Computed values

α-cristobalite SiO$_2$(101) terminated by 4.9 non-geminal single silanol groups per nm², reaction O-AlEt2* + O3 → O-AlEt(CH2CH2-OOOH)* (oxidant's insertion; following O-H* + AlEt3 → O-AlEt2* + C2H6; the grafted Al is bonded to one O and one OH of the surface), 1.63 nm² simulation cell by rev-vdW-DF2//r2SCAN+rVV10 (remark: not checked against measurements; a higher saddle may lie on the way; a lower path may exist; a spin crossing wasn't calculated; a structure isn't fully relaxed; an electron probably moves on adsorption; its electronic state is in doubt; one determinant describes ozone poorly; the surface has already gained unpaired spins) → activation barrier (from the adsorbed state) 0.68 eV
the reaction 1/2 [Cu(Me-amd)]2(g) + 2 [AlH(CH3)2]2(g) → CuAl(s) + Al(Me-amd)(CH3)2(g) + 2 Al(CH3)3(g) + 2 H2(g), Me-amd: N,N'-dimethylacetamidinate by CCSD(T) with measured sublimation enthalpies and rev-vdW-DF2's formation energy of the solid → reaction enthalpy at 298 K -0.81 eV
β-Si$_3$N$_4$(0001) with NH$_2$ at 6.0 × 10¹⁴ cm⁻² and NH at 6.0 × 10¹⁴ cm⁻², reaction N-H* + SiH3Cl → N-SiH3* + HCl (first ligand exchange), computational cell spanning 1.50 nm^2 by HSE06-D3(BJ)//r2SCAN+rVV10 (remark: not checked against measurements) → adsorption energy before reaction (negative if bound) -0.56 eV, reaction energy (from the separated reactants to the separated products) 0.10 eV, reaction energy (from the separated reactants to the adsorbed products, before desorption) -0.21 eV, desorption energy of the gaseous product 0.32 eV
cleavage of the Si-N bond in Si(NHSiH$_3$)$_2$(NH$_2$)-NHSiH$_3$ (Si3N4 cluster model) by aqueous HF in the presence of H$_3$PO$_4$, associative route in 1 M pre-associated etchant with 3 extra explicit solvent waters by ωB97M-V/C-PCM//B3LYP-D4 (remark: this method missed its lab check) → Gibbs energy of the reactant complex relative to the separated reactants (25 °C) 4.8 kJ/mol, Gibbs energy of the first transition state relative to the separated reactants (Si-F forms and H transfer, 25 °C) 42.6 kJ/mol, Gibbs energy of the first intermediate relative to the separated reactants (adduct, 25 °C) -37.3 kJ/mol, Gibbs energy of the second transition state relative to the separated reactants (H transfer, 25 °C) -28.7 kJ/mol, Gibbs energy of the second intermediate relative to the separated reactants (adduct, 25 °C) -33.7 kJ/mol, Gibbs energy of the third transition state relative to the separated reactants (Si-N breaks, 25 °C) -15.5 kJ/mol
(0001) LaF$_3$, ligand transfer F* + AlCl2(CH3) → Cl* + AlFCl(CH3), which hands Cl to a top La atom (originally bonded to 9 F), in-plane supercell area: 1.33 nm2 by rev-vdW-DF2//r2SCAN+rVV10 (remark: not checked against measurements) → adsorption energy before reaction (negative if bound) -1.91 eV
Mo(110)/a-Al$_2$O$_3$/Mo(110) stack with 6.2 extra O atoms per nm², O atom (bonded to 4 Al at 1.79 to 2.27 Å; 3.5 Å from the defect's centre; 3.5 Å into the amorphous Al2O3 from the electrode's outer plane) at N on O's site (1.0 Å outside the electrode's outer plane) in a stack by DFT (r2SCAN) (remark: one small model of the interface; the stack has a lower, rebuilt form; includes a wider rearrangement of the stack; atoms move off their sites) → Bader charge of O (ground state) -1.74 e, gain of electrons on the atom with a core hole (in the bands within about 1 eV of the Fermi level) 0.00
hafnium disilicide (Cmcm), cleavage along the (110) plane, C49-type, c < a < b, cut at a 0.70 Å plane spacing, symmetric Si termination by PBEsol on rescaled r2SCAN geometries (remark: not checked against measurements; may be of another magnetic state; may depend on the slab's thickness; the slab may have begun to change phase, so it may depend on the thickness) → relaxed work of separation (both faces together, in the 1×1 cell) 4.17 J/m²
a-In-Ga-O (cation ratio In:Ga = 1:1), O atom (bonded to 2 In and 1 Ga; 2.48 Å from the defect) at an O vacancy holding one H (charge -1; as H on metal; the missing O was bonded to 3 In and 1 Ga; nearest metals In at 1.6 Å, Ga at 1.7 Å, In at 2.4 Å, In at 2.4 Å and Ga at 3.6 Å) by DFT (r2SCAN) (remark: such values missed their lab check; a learned potential made the glass; metals trap two of the electrons, and in HSE06 such forms are almost never as stable as charge +1) → quadrupole coupling C_Q of ¹⁷O 5.61 MHz, field-gradient asymmetry η 0.61
amorphous In-Ga-Zn oxide (In:Ga:Zn = 10:1:1), O atom (bonded to 4 In at 2.13 to 2.24 Å), defect-free, quenched sample 5 by r2SCAN with semicore states (remark: such values missed their lab check; a learned potential made the glass) → quadrupole coupling C_Q of ¹⁷O -2.22 MHz
Ru_Ti in a-TiSi, mean value over the sites sampled by RPBE on r2SCAN geometries (remark: not checked against measurements; a learned potential made the glass; some hops differ from the host atom's; sites were chosen for an easy hop of the host's atom) → binding energy to a neighbouring Ti vacancy (positive if they attract) -0.33 eV, activation energy of the vacancy hop relative to Ti's own (barrier difference less binding) 0.23 eV
dissociation of adsorbed (CH3)2NNH2 into adsorbed CH3N(CH2)NH2 and H on Mo(110) at an EtCp precoverage of 2.3 nm⁻², 1.75 nm² of surface per periodic cell by harmonic transition-state theory on RPBE//rev-vdW-DF2 (remark: any barrier to entering the layer is left out; may be too fast, as any rise to the separated fragments isn't counted) → log10 of the reaction probability per collision from the gas (300 °C, if the layer doesn't block it) -23.9
amorphous mixed oxide of indium, gallium and zinc in the atomic proportions 3:2:1, Ga atom (bonded to 4 O; 3.42 Å from the defect) at an O vacancy (charge 0; the missing O was bonded to 3 In; nearest metals In at 1.9 Å, In at 1.9 Å, In at 2.5 Å, In at 3.0 Å and Ga at 3.4 Å) by DFT (r2SCAN) (remark: such values missed their lab check; a learned potential made the glass) → quadrupole coupling C_Q of ⁷¹Ga 16.7 MHz, field-gradient asymmetry η 0.52